Simulation summary

r2SCAN predicts that a neutral Na vacancy (site 2 of 2) in Na2YInI6 [R3] (30-atom cell) has a total magnetization of the cell of 1 μ_B and a maximum local spin moment of 0.335 μ_B.

r2SCAN predicts that Br-site S (site 2 of 2) in Fr5AuBr4 [Fmmm, no. 69] (1 in 12) has a total magnetization of the cell of 1 μ_B.

PBEsol+D3(BJ) gives Ga on a lattice site in diamond (C) (1 in 54) (remark: doubtful) a total magnetization of the cell of 0.394 μ_B and a maximum local spin moment of 0.048 μ_B.

Hartree-Fock gives a neutral Ta-on-La antisite in Sr2LaTaO6 [P21/c, no. 14] (40-atom cell) a total magnetization of the cell of 2 μ_B and a maximum local spin moment of 0.976 μ_B.

HISS predicts that a neutral Na vacancy defect in NaLi4NBr2 [R-3m, no. 166] (32-atom cell) (remark: doubtful) has a total magnetization of the cell of 0.000 μ_B and a maximum local spin moment of 0.168 μ_B.

r2SCAN predicts that Zn substituting for B in K2LiBO3 [C2] (1 in 4) has a total magnetization of the cell of 1 μ_B and a maximum local spin moment of 0.282 μ_B.

r2SCAN+D3(BJ)-ATM predicts that Zr-site Re (4-fold site) in Zr3GeO8 [I-42m, no. 121] (8.33% Re) has a total magnetization of the cell of 1 μ_B.

r2SCAN gives a neutral Na vacancy defect (next to 3 S and 3 Se) in ordered NaNbSe1.5S0.5 [P3m1, no. 156] (32-atom cell) (remark: doubtful) a total magnetization of the cell of 0.497 μ_B and a maximum local spin moment of 0.055 μ_B.

r2SCAN+D3(BJ) predicts that a neutral Se vacancy defect (site 2 of 5) in Hf2SnSSe5 [P3m1, no. 156] (36-atom cell) (remark: doubtful: the moment doesn't fit the electron count, so bands are partly filled on this k-mesh) has a total magnetization of the cell of 1.295 μ_B and a maximum local spin moment of 0.159 μ_B.

HSE06 gives O-site S in Ti2OF5 [Imm2, no. 44] (1 in 4) a total magnetization of the cell of 4 μ_B and a maximum local spin moment of 0.492 μ_B.

PBEsol gives a neutral Mg-on-Mo antisite in Mg3MoO6 [R3] (70-atom cell) a total magnetization of the cell of 4 μ_B and a maximum local spin moment of 0.479 μ_B.

LDA gives Se-site As (site 1 of 3) in ordered RbSbS0.5Se1.5 [P1, no. 1] (1 in 12) a total magnetization of the cell of 1 μ_B and a maximum local spin moment of 0.464 μ_B.